DFT results

HSE06 run on monoclinic YNiZn₃ (010) surface (space group P2₁/m), 8.0 Å film finished: density of electronic states g(E) within roughly 0.2 eV on either side of the Fermi level = 0.411 states/eV per atom
PET-OMat-S (machine-learned potential) run on tetragonal CeRh₂Sn₂ (space group P4/nmm) finished: volume = 22 Å³/atom
r²SCAN run on tetragonal Ag₄Sn (110) surface (space group I4/m), 13.8 Å film finished: workfunction = 4.0 eV
r²SCAN run on trilayer nickelate La₄Ni₃O₈, Cr(Ni) defect (site 1 of 2), 1 in 6 finished: density of electronic states g(E) within roughly 0.4 eV on either side of the Fermi level = 0.107 states/eV per atom, spin polarisation in the vicinity of the Fermi level = 0.89 %, net spin magnetisation per cell = 8.014 μ_B
PBEsol run on KBa2BiO (space group P4/mmm), neutral Bi vacancy, 40-atom cell, from the pure elements finished: defect formation enthalpy ΔH_f = 3.2 eV
PBEsol run on rhombohedral Pt₂Cu₃Al₂ (112̄0) surface (space group R3m), 6.9 Å film finished: density of electronic states g(E) within roughly 0.2 eV on either side of the Fermi level = 0.518 states/eV per atom
rVV10 run on orthorhombic W₂SeTe₃ (space group Pmc2₁), nanosheet, 2 layers finished: energy of cleavage = 0.5 J m⁻²
HSE06 run on hexagonal KInO₂ (space group P6₃/mmc) finished: computed energy gap = 3.7 eV
PBEsol run on tetragonal Mg₄TiPt₅ (110) surface (space group P4/mmm), 6.2 Å film finished: surface energy = 1.6 J m⁻²
optB88-vdW run on orthorhombic TaNbVW₉ (space group Imm2) (remark: doubtful: it includes the strain energy of another functional's geometry) finished: mixing energy relative to NbV₂W₉ and Ta₂NbW₉ in the Immm structure = 3.170 meV per atom
HSE06 run on tetragonal CdHg₂ZnS₄ (space group I4̄2m) finished: volume = 24 Å³/atom
N12 run on monoclinic Hf₂ZrTiTe₈ (space group C2/m), nanosheet, 1 layer finished: density of electronic states g(E) within roughly 0.2 eV on either side of the Fermi level = 0.340 states/eV per atom